Calculations on monoclinic InGaAl2N4 (Pm, No. 6) with PET-OMat-S (machine-learned potential) yield a volume of 12 Å³/atom.
With GGA-PBEsol, we obtain for orthorhombic InGaAlN3 (Imm2, No. 44) a bulk modulus of 172 GPa.
With PBEsol+D3(BJ), we obtain for CdMgTe2 (P3m1) a volume of 33 Å³/atom.
With GGA-PBE, we obtain for trigonal CoIr2Si6 (P-3m1, No. 164) (uniaxial strain ε = -1% along [1-100]) a lattice constant a of 3.934 Å, a lattice constant c of 9.817 Å, a density of 7.663 g/cm³, a mean distance to the nearest neighbour of 2.383 Å, a shortest distance from Si to its first shell of neighbours of 2.292 Å and a longest distance from Si to its first shell of neighbours of 2.943 Å.
With r²SCAN, we obtain for orthorhombic TiSiO4 (Imm2, No. 44) a formation energy of -3.1 eV/atom.
With GGA-PBEsol, we obtain for monoclinic TaW2Mo3 (Pm, No. 6) (uniaxial strain ε = -0.75% along [100]) a density of states within about 0.2 eV of the Fermi level of 0.451 states/eV per atom, an energy relative to the unstrained cell of 0.901 meV/atom and a uniaxial stress, positive in tension of -2.320 GPa.
Calculations on monoclinic TaSnS2Se2 (C2/m, No. 12) with DFT-LDA yield a volume of 22 Å³/atom.
With GGA-PBEsol, we obtain for rhombohedral Zn2SeTe (R3m, No. 160) (biaxially strained by +2.4% in the (0001) plane) an energy relative to the unstrained cell of 8.401 meV/atom.
Calculations on CrPdOSe (Pm) with GGA-PBEsol yield a computed band gap of 0.0 eV.
Calculations on orthorhombic GaAl2As3 (Cmcm, No. 63) with PET-OMat-S (machine-learned potential) yield a lowest optical phonon at the zone centre (negative if imaginary) of -183.6 cm⁻¹.
With DFT-LDA, we obtain for orthorhombic AlB3N2As2 (Imm2, No. 44) a volume of 15 Å³/atom.
Calculations on rhombohedral Sc2InAlO6 (R3, No. 146) with r²SCAN yield a bulk modulus of 197 GPa.
Calculations on a sheet of Mo2SeS3 (+0.8% biaxial strain in its plane) with PET-OMat-S+D3(BJ) (machine-learned potential) yield an energy relative to the unstrained cell of 1.685 meV/atom and a mean in-plane stress, positive in tension of 1.157 N/m.
Calculations on a nanosheet of Zr2S3Se with GGA-PBEsol yield a mean electron effective mass of 0.42 m_e.
Calculations on tetragonal ZrTi3O8 (P-4m2, No. 115) with r²SCAN yield a mean electron effective mass of 0.72 m_e.
Calculations on GaSb with GGA-PBEsol yield a volume of 29 Å³/atom.
Calculations on cubic Nb4C3N (Pm-3m, No. 221) with PET-OMat-S (machine-learned potential) yield a volume of 11 Å³/atom.
With GGA-PBE, we obtain for CoPt4Ni3Si8 (Pm) (+2.4% uniaxial strain along [001], other dimensions held) (remark: doubtful: the result may have an error that comes from the set-up or the analysis) a longest distance from Ni to its first shell of neighbours of 2.840 Å.
Calculations on tetragonal CoNi2Si6 (I4/mmm, No. 139) (+6.75% [001]/[100] shear strain) with r2SCAN+rVV10 yield a density of states within about 0.2 eV of the Fermi level of 0.133 states/eV per atom, an energy relative to the unstrained cell of 20.83 meV/atom and a shear stress of 8.092 GPa.
Calculations on Ni2In-type Co2Ge with GGA-PBE yield a volume of 12 Å³/atom.
With GGA-PBEsol, we obtain for orthorhombic MnFeNi2 (Pmmm, No. 47) (biaxially strained by -1.5% in the (010) plane) a volume of 11 Å³/atom.
With GGA-PBEsol, we obtain for CdZnS2 (P3m1) (-2.4% uniaxial strain along [0001]) a volume of 22 Å³/atom.
With PET-OMat-S (machine-learned potential), we obtain for orthorhombic TiCo2NiSi2 (Pmc21, No. 26) a volume of 12 Å³/atom.
With revTPSS, we obtain for TiSiGe (C2/m) (+2.4% biaxial strain in the (001) plane) (remark: doubtful: the result may have an error that comes from the set-up or the analysis) a volume of 15 Å³/atom.